bare Mo(110), reaction MoF6 → MoF6* (between the inhibitors) at a full inhibitor layer of trimethoxy(propyl)silane (bound by Si(nPr)(OMe)3 → SiC5H13O2* + CH2O* + ½ H2; 2.0 per nm²), 1.54 nm² cell, gas at 10 Pa by transition-state theory on optB88-vdW//r2SCAN+rVV10 (remark: not checked against measurements; from a constrained structure, not a true saddle; other bonds change too; the adsorbed precursor is ionized, so this holds only at about one per cell; the top may be a constrained point on the way into the layer; with estimated vibrations) -> log10 of the net rate per site in s⁻¹ at 250 °C, ignoring competing reactions 4.2, log10 of the net rate per site in s⁻¹ at 400 °C, ignoring competing reactions 4.1, log10 of the net rate per site in s⁻¹ at 550 °C, ignoring competing reactions 4.1
bare W(110) slab, reaction SiH3(NSi2H6) → SiH2(NSi2H6)* + H* at a full inhibitor layer of butanethiol (bound by BuSH → C4H9S* + ½ H2; 6.1 per nm²), less one molecule per cell,, 1.48 nm² cell by r2SCAN+rVV10 (remark: not checked against measurements; other bonds change too; the reference layer relaxed to a lower form) -> adsorbed-product state energy with respect to the isolated reactants -2.14 eV
bare Ru(0001) slab, reaction Co(CO)3(NO) → Co(CO)2(NO)* + CO* at a full inhibitor layer of (dimethylamino)trimethylsilane (bound by SiMe3(NMe2) → SiC5H14N* + ½ H2; 1.9 per nm²), less one molecule per cell,, 1.57 nm² cell by r2SCAN+rVV10 (remark: an unconfirmed saddle) -> interatomic distance between the reacting cobalt and carbon atoms at the transition state 2.19 angstrom, interatomic distance between the reacting cobalt and ruthenium atoms at the transition state 2.48 angstrom, interatomic distance between the reacting carbon and ruthenium atoms at the transition state 1.91 angstrom
a-MoO₃ surface (4.1 OH nm⁻²) representing the native oxide of molybdenum, HfCl4 adsorbed on a full inhibitor layer of pyridine (bound by pyridine → C5H4N* + H*; 2.0 per nm²), less one molecule per cell,, 1.46 nm² cell by optB88-vdW//r2SCAN+rVV10 (remark: not checked against measurements; a better pose may have been missed; one patch of a glass that a learned potential made) -> molecular adsorption energy (negative if bound) -1.76 eV
methylated amorphous SiO2 (a model of SiOCH), with 2.8 Si-CH3 and 1.4 OH per nm², reaction [C2H3O2]* + Ru(acac)2(CO)2 → [C2H3O2]Ru(acac)2(CO)* + CO (Ru(acac)2(CO)2 = bis(acetylacetonato)dicarbonylruthenium) at a full inhibitor layer of acetic acid (bound by AcOH + OH* → C2H3O2* + H2O; 0.7 per nm²), 1.45 nm² cell, gas at 10 Pa by transition-state theory on optB88-vdW//r2SCAN+rVV10 (remark: not checked against measurements; crowded by its periodic images; one patch of a glass that a learned potential made; the slab may have a lower form; with estimated vibrations) -> log10(k/s⁻¹) from the adsorbed state at 250 °C -15.5
hydroxyl-covered (-111) face of monoclinic-phase HfO₂ with 2.3 singly coordinated and 2.3 bridging OH species per nm², HfCl4 adsorbed on a full inhibitor layer of (dimethylamino)trimethylsilane (bound by SiMe3(NMe2) + H* → SiC3H9* + C2H7N; 3.1 per nm²), less one molecule per cell,, 1.31 nm² cell by r2SCAN+rVV10 (remark: not checked against measurements; the reference layer relaxed to a lower form) -> molecular adsorption energy (negative if bound) -2.54 eV
bare Cu(111), reaction Ta(NtBu)(NMe2)3 → C10H26N4Ta* + H* (by C-H scission; Ta(NtBu)(NMe2)3 = (tert-butylimido)tris(dimethylamido)tantalum) at a full inhibitor layer of butanethiol (bound by BuSH → C4H9S* + ½ H2; 6.1 per nm²), 1.48 nm² cell, gas at 10 Pa by transition-state theory on r2SCAN+rVV10 (remark: not checked against measurements; a surface atom is drawn up, over an unknown barrier; from a constrained structure, not a true saddle; with estimated vibrations) -> log10(ν / s⁻¹) of the reaction out of the adsorbed state at 250 °C 11.1, log10(k/s⁻¹) from the adsorbed state at 250 °C -26.4
amorphous Al2O3 with 7.2 F per nm², tetrakis(tert-butoxo)hafnium adsorbed, 2.22 nm² cell by HSE06-D3(BJ)//r2SCAN+rVV10 (remark: not checked against measurements; includes a rearrangement of the surface; one patch of a glass that a learned potential made; the slab has a lower form) -> molecular adsorption energy (negative if bound) -2.75 eV